DFT results

1. bare W(110), reaction HfCl4 → HfCl3* + Cl* at a full inhibitor layer of imidazole (bound by imidazole → C3H3N2* + ½ H2; 6.1 per nm²), less one molecule per cell,, 1.48 nm² cell: optB88-vdW//r2SCAN+rVV10 (remark: not checked against measurements; an unconfirmed saddle; the inhibitors move aside, over an unknown barrier) transition-state energy relative to the separated reactants -0.99 eV, activation energy Ea referenced to the adsorbed state 0.28 eV, shift of the transition-state energy by the inhibitor, inhibited less uninhibited surface, each at its best site 1.45 eV
2. (2×1)-O/Mo(110) with 1/2 ML of O at 3-fold sites, reaction [C6H6N]* + HfCl4 → Cl* + [C6H6N]HfCl3* at a full inhibitor layer of aniline (bound by aniline → C6H6N* + ½ H2; 3.9 per nm²), less one molecule per cell,, slab cell with a surface area of 1.82 nm²: optB88-vdW//r2SCAN+rVV10 (remark: not checked against measurements; the top may be a constrained point on the way into the layer) transition-state energy relative to the separated reactants 0.01 eV
3. a-HfO2 with 6.7 F/nm², reaction F* + MoO2Cl2 → MoO2FCl2* (bound by one of its O in the place of that F), in-plane cell area 1.19 nm², pressure of the gas 10 Pa: transition-state theory on ωB97M-V//r2SCAN+rVV10 (remark: r2SCAN+rVV10 missed its lab check on sticking probabilities; a lower path may exist; includes a rearrangement of the surface; one patch of a glass that a learned potential made; the slab has a lower form; with estimated vibrations) log10 of the rate constant from the adsorbed state in s⁻¹ at 250 °C 1.9
4. clean copper (111) surface, reaction Hf(MeCp)2Me2 → C14H19Hf* + H* (by C-H scission; Hf(MeCp)2Me2 = dimethylbis(methylcyclopentadienyl)hafnium), slab cell with a surface area of 1.48 nm²: r2SCAN+rVV10 (remark: not checked against measurements) reaction energy with the products still adsorbed, referenced to the separated reactants -0.83 eV
5. clean c-TaN(100), distorted, reaction MoCl5 → MoCl4* + Cl* at a full inhibitor layer of butylphosphonic acid (bound by BuPO3H2 → PC4H10O3* + ½ H2; 5.2 per nm²), less one molecule per cell,, in-plane cell area 1.54 nm², pressure of the gas 10 Pa: transition-state theory on optB88-vdW//r2SCAN+rVV10 (remark: not checked against measurements; each molecule is taken to wait as the bound ion; from a constrained structure, not a true saddle; its electronic state is in doubt; the adsorbed precursor is ionized, so this holds only at about one per cell; the ideal slab's distortion is peculiar to this cell; the product can fall back, so it assumes a further step that takes 1 s; the reference layer relaxed to a lower form; the top may be a constrained point on the way into the layer; with estimated vibrations) log10(net TOF / s⁻¹) at 250 °C, without competing reactions -3.7, log10(net TOF / s⁻¹) at 400 °C, without competing reactions -3.5, log10(net TOF / s⁻¹) at 550 °C, without competing reactions -3.6
6. a-SiO2 slab with 4.1 surface OH per nm², tricarbonyl(trimethylenemethane)ruthenium adsorbed on a full inhibitor layer of 1,3-diisopropylimidazol-2-ylidene (bound by IiPr + H* → C9H17N2*; 0.7 per nm²), slab cell with a surface area of 1.45 nm²: optB88-vdW//r2SCAN+rVV10 (remark: not checked against measurements; one patch of a glass that a learned potential made; the slab has a lower form) E_ads of the molecule (negative = bound) -0.88 eV
7. clean ruthenium (0001) surface, reaction [C8H19O3P]* + Ru(tmm)(CO)3 → [C8H19O3P]Ru(tmm)(CO)2* + CO (Ru(tmm)(CO)3 = tricarbonyl(trimethylenemethane)ruthenium) at a full inhibitor layer of octylphosphonic acid (bound by OctPO3H2 → PC8H18O3* + ½ H2; 5.7 per nm²), in-plane cell area 1.57 nm², pressure of the gas 10 Pa: transition-state theory on optB88-vdW//r2SCAN+rVV10 (remark: not checked against measurements; a structure isn't fully relaxed; an inhibitor lifts off the surface, over an unknown barrier; from a constrained structure, not a true saddle; with estimated vibrations) Arrhenius activation energy referenced to the adsorbed state at 250 °C 3.92 eV, log10 of the rate constant from the adsorbed state in s⁻¹ at 250 °C -25.3, log10 γ (γ = reaction probability per collision) at 250 °C -39.5
8. unpassivated (010)-oriented NiSi (Pnma axes, with b the smallest lattice constant), MoO2Cl2 adsorbed, slab cell with a surface area of 1.13 nm²: rev-vdW-DF2//r2SCAN+rVV10 (remark: not checked against measurements; a structure isn't fully relaxed; includes a rearrangement of the surface; the adsorbed molecule has a nearly broken bond; the slab has a lower form) E_ads of the molecule (negative = bound) -3.11 eV
9. TiN(100) (clean surface), reaction Mo(CO)6 → Mo(CO)5* + CO* at a full inhibitor layer of ethanol (bound by EtOH → C2H5O* + ½ H2; 6.7 per nm²), less one molecule per cell,, in-plane cell area 1.78 nm², pressure of the gas 10 Pa: transition-state theory on optB88-vdW//r2SCAN+rVV10 (remark: not checked against measurements; a product has no bond to the surface, and might desorb; with estimated vibrations) log10 of the backward rate constant (s⁻¹) at 250 °C 9.3
10. amorphous Si3N4 with 4.3 NH2 and 4.3 NH per nm², carrying the product of N-H* + CoCp2 → N-Co(C5H5)* + CpH, reaction Co(C5H5)* + H2 → CoH(C5H5)* + H* (with that H on an atom that held the fragment), slab cell with a surface area of 1.16 nm²: optB88-vdW//r2SCAN+rVV10 (remark: not checked against measurements; a bond of the adsorbed molecule is much longer than in the gas; includes a rearrangement of the surface; its edge-sharing tetrahedra may be unusually reactive; one patch of a glass that a learned potential made; the precursor's own reaction is doubtful; the reference surface relaxed to a lower form; the slab has a lower form) activation energy Ea referenced to the adsorbed state 0.81 eV
11. bare amorphous Al2O3, reaction HfCl4 → HfCl3* + Cl* at a full inhibitor layer of aniline (bound by aniline → C6H6N* + H*; 2.7 per nm²), less one molecule per cell,, 1.11 nm² cell, gas at 10 Pa: transition-state theory on optB88-vdW//r2SCAN+rVV10 (remark: not checked against measurements; one patch of a glass that a learned potential made; with estimated vibrations) Arrhenius activation energy referenced to the adsorbed state at 250 °C 1.02 eV, log10 of the rate constant from the adsorbed state in s⁻¹ at 250 °C 3.3, log10 of the backward rate constant (s⁻¹) at 250 °C 5.0, log10 of the gross forward rate per site in s⁻¹ at 250 °C, not corrected for the reverse reaction 3.2
12. amorphous MoO3 surface bearing 4.1 OH groups per square nanometer, a model of the native oxide on Mo metal, reaction O-H* + MoO2Cl2 → O-MoO2Cl* + HCl at a full inhibitor layer of pyridine (bound by pyridine → C5H4N* + H*; 2.0 per nm²), less one molecule per cell,, in-plane cell area 1.46 nm², pressure of the gas 10 Pa: transition-state theory on rev-vdW-DF2//r2SCAN+rVV10 (remark: not checked against measurements; a lower path may exist; a structure isn't fully relaxed; from a constrained structure, not a true saddle; its electronic state is in doubt; one patch of a glass that a learned potential made; the constraint may raise the top; with estimated vibrations) log10(net TOF / s⁻¹) at 250 °C, without competing reactions -1.8, log10(net TOF / s⁻¹) at 400 °C, without competing reactions -1.7, log10(net TOF / s⁻¹) at 550 °C, without competing reactions -1.5
13. Co native oxide surface model: wurtzite CoO(0001), 5.7 OH/nm², all bridging, reaction Hf(NO3)4 → Hf(NO3)3* + NO3*, slab cell with a surface area of 1.40 nm²: optB88-vdW//r2SCAN+rVV10 (remark: not checked against measurements; this method nearly closes the oxide's gap) reaction energy with the products still adsorbed, referenced to the separated reactants -2.99 eV
14. clean CoSi2(111) terminated by a Si-Co-Si trilayer, reaction [C6H5N]H* + Hf(NMe2)4 → [C6H5N]Hf(NMe2)3* + HNMe2 (Hf(NMe2)4 = tetrakis(dimethylamido)hafnium) at a full inhibitor layer of aniline (bound by aniline → C6H6N* + H*; 3.6 per nm²), less one molecule per cell,, slab cell with a surface area of 1.10 nm²: r2SCAN+rVV10 (remark: not checked against measurements) net reaction energy with reactants and products at infinite separation 0.03 eV
15. Cu2O(100) (5.6 bridging OH/nm², a model of copper's native oxide) after O-H* + WCl5 → O-WCl4* + HCl, with its product in place, H2 adsorbed, slab cell with a surface area of 1.43 nm²: HSE06-D3(BJ)//r2SCAN+rVV10 (remark: not checked against measurements) E_ads of the molecule (negative = bound) 0.05 eV